{"formula": "hexagonal MgZr4InC2 (magnesium zirconium indium carbide)", "sg": "P-6m2, No. 187", "case": "Zn_In, sublattice concentration 1/4", "xc": "GGA-PBEsol", "near-Fermi-level density of states (DOS, window half-width ≈ 0.4 eV) [states/eV per atom]": 0.617}
{"formula": "cubic Ba2FeBiO6 (barium iron bismuth oxide)", "sg": "Fm-3m, No. 225", "case": "(110) surface plane, film 8.7 angstroms in thickness", "xc": "r2SCAN+rVV10", "remark": "not the ground state; doubtful: it includes the strain energy of another functional's geometry", "surface energy per unit area [J/m^2]": 0.96}
{"formula": "orthorhombic ZrTiN (zirconium titanium nitride)", "sg": "Pmmn, No. 59", "case": "P_N, sublattice concentration 1/8", "xc": "GGA-PBEsol", "near-Fermi-level density of states (DOS, window half-width ≈ 0.4 eV) [states/eV per atom]": 0.676}
{"formula": "monoclinic Ti3Ta3Si4 (titanium tantalum silicide)", "sg": "C2, No. 5", "case": "neutral v_Ti (site 2 of 2), 30-atom supercell, elemental reference states", "xc": "HSE", "remark": "doubtful: it includes the strain energy of another functional's geometry", "defect formation enthalpy ΔHf [eV]": 4.16}
{"formula": "Ti2N", "sg": "P-31m", "xc": "GGA-PBEsol", "softest optical mode frequency at q = 0 (negative if unstable) [cm^-1]": 174.7}
{"formula": "monoclinic SrTiVO5 (strontium titanium vanadium oxide)", "sg": "C2/c, No. 15", "case": "neutral Ti_V, 32-atom supercell, elemental reference states", "xc": "SOGGA", "remark": "doubtful: it includes the strain energy of another functional's geometry", "defect formation enthalpy ΔHf [eV]": -2.07}
{"formula": "triclinic Cu2BaSb2Se6", "sg": "P-1, No. 2", "case": "(010) surface plane, film 13.6 angstroms in thickness", "xc": "PET-OMat-S (machine-learned potential)", "surface energy per unit area [J/m^2]": 0.07}
{"formula": "rhombohedral HfCoNiSi3 (hafnium cobalt nickel silicide)", "sg": "R3m, No. 160", "case": "Al_Ni, sublattice concentration 1/4", "xc": "GGA-PBEsol", "energy of substitution [eV]": 0.90}
{"formula": "tetragonal Nb4O5 (niobium oxide)", "sg": "P42/nmc, No. 137", "case": "N_O (site 1 of 2), x_N = 10%", "xc": "SCAN", "near-Fermi-level density of states (DOS, window half-width ≈ 0.4 eV) [states/eV per atom]": 0.355}
{"formula": "orthorhombic Ti2Sc2SiGe", "sg": "Imma, No. 74", "xc": "MS-PBEl", "near-Fermi-level density of states (DOS, window half-width ≈ 0.4 eV) [states/eV per atom]": 0.815}
{"formula": "Ga2Al3P5", "sg": "C2", "case": "(100) surface, 17.3 Å film", "xc": "GGA-PBEsol", "electron affinity χ [eV]": 4.63}
{"formula": "triclinic AlCa2GeAs", "sg": "P-1, No. 2", "case": "neutral v_As, 30-atom supercell, elemental reference states", "xc": "LAK", "remark": "doubtful: it includes the strain energy of another functional's geometry", "defect formation enthalpy ΔHf [eV]": 3.15}